crystal  system  theory  remark  result
monoclinic MoTe₂ (001)/HfSiO₄ (100)  -  r2SCAN+rVV10 with HSE06 band edges  this method failed a lab check: a barrier's change between two metals on one substrate  electron barrier 2.87 eV; hole barrier 4.42 eV
AlN (112̄0)/Ba (110) interface  -  r2SCAN+rVV10  this method failed its lab check  work of separation 1.20 J/m²; work of adhesion (at most twice the metal's surface energy) 0.80 J/m²; contact angle 0 degrees
Ibam Ba2ZnAs2(110) on P-4m2 InGaAs2(100) [zincblende (110)]  -  r2SCAN+rVV10 with HSE06 band edges  -  valence offset (film less substrate) 0.49 eV; conduction offset (film less substrate) 1.05 eV
NiAl/GaN (0001)  -  r2SCAN with HSE06 band edges  this method failed its lab check  electron barrier 0.85 eV; hole barrier 2.30 eV
β-Ga₁.₅Al₀.₅O₃/β-Al₁.₅In₀.₂₅Ga₀.₂₅O₃ on β-Al₁.₅In₀.₂₅Ga₀.₂₅O₃(010)  -  a dielectric-dependent hybrid + SOC  -  electron barrier from the first layer into the second 0.442 eV; calculated first layer's gap 5.617 eV; calculated second layer's gap 6.358 eV
HfH₂ (101)/CaGe₂O₅ (100)  -  r2SCAN+rVV10 with HSE06 band edges  this method failed a lab check: a barrier's change between two metals on one substrate  electron barrier 0.51 eV; hole barrier 4.16 eV
Cl as an interstitial at the interface of TiN(001) on Si(001)  1.35×10¹⁴ per cm²  HSE06  a coarse k-mesh; a lone dopant may differ; an idealized interface; the same calculation in r2SCAN failed its lab check  shift of the electron barrier (doped less clean) 0.32 eV
VNi₂/H-terminated diamond (111)  -  r2SCAN  -  interface energy 1.50 J/m²
ZrRh₃ (110)/PtSi (101)  -  r2SCAN+rVV10  -  work of separation 4.26 J/m²; shortest distance across 2.22 Å; contact potential -0.61 eV
amorphous Zr0.6Ba0.4O1.16N0.29 on GaN  -  dielectric-dependent PBE0  a learned potential made the glass  calculated insulator gap 4.226 eV
Fm-3m Ir(100) on C2/m Ga2O3(100)  -  r2SCAN+rVV10  this method failed a lab check: work of separation  work of separation 1.12 J/m²
Fe₃Al₂Si₃ (001)/LaOS (111) interface  -  r2SCAN+rVV10 with HSE06 band edges  -  valence offset (film less substrate) 0.04 eV; conduction offset (film less substrate) -1.47 eV